{"formula": "Ge3Si5", "sg": "P3m1", "case": "neutral Ge vacancy (site 3 of 3), 32-atom cell, Ge-rich", "xc": "vdW-DF-cx", "remark": "doubtful: it includes the strain energy of another functional's geometry", "formation energy E_f [eV]": 2.86}
{"formula": "ordered W0.5Mo0.5Ge0.5Si1.5", "sg": "P4mm, no. 99", "case": "neutral W antisite on the Si site (W(Si)) (next to 4 Ge, 4 Mo, 1 Si and 1 W), 24-atom supercell, referenced to the pure elements", "xc": "GGA-PBE", "remark": "doubtful: it includes the strain energy of another functional's geometry", "formation energy E_f [eV]": 3.91}
{"formula": "ordered Hf0.75Zr0.25O2", "sg": "I-42m, no. 121", "case": "neutral vacancy on the Hf sublattice (V(Hf)) (site 1 of 2), 24-atom supercell, referenced to the pure elements", "xc": "WC", "remark": "doubtful: it includes the strain energy of another functional's geometry", "formation energy E_f [eV]": 17.07}
{"formula": "SrAl4", "sg": "I4/mmm, no. 139", "case": "neutral vacancy on the Al sublattice (V(Al)) (5-fold site), 25-atom host supercell, Sr-rich regime", "xc": "MACE-MPA-0 (machine-learned potential)", "formation energy E_f [eV]": 0.65}
{"formula": "Mo3ReS8", "sg": "Pmm2", "case": "neutral Mo interstitial, 24-atom cell, from the pure elements", "xc": "PBE+D3(BJ)", "formation energy E_f [eV]": 1.64}
{"formula": "MgGaAlO4", "sg": "Imma, no. 74", "case": "neutral vacancy on the Mg sublattice (V(Mg)), 28-atom supercell, referenced to the pure elements", "xc": "SevenNet-l3i5 (machine-learned potential)", "formation energy E_f [eV]": 8.37}
{"formula": "MnGa4", "sg": "Im-3m, no. 229", "case": "neutral vacancy on the Ga sublattice (V(Ga)), 30-atom host supercell, Mn-rich regime", "xc": "optB88-vdW", "remark": "doubtful: it includes the strain energy of another functional's geometry", "formation energy E_f [eV]": 0.83}
{"formula": "molybdenum(IV) sulfide", "case": "neutral vacancy on the Mo sublattice (V(Mo)) in a sheet, 36-atom host supercell, S-rich regime", "xc": "r²SCAN", "formation energy E_f [eV]": 4.56}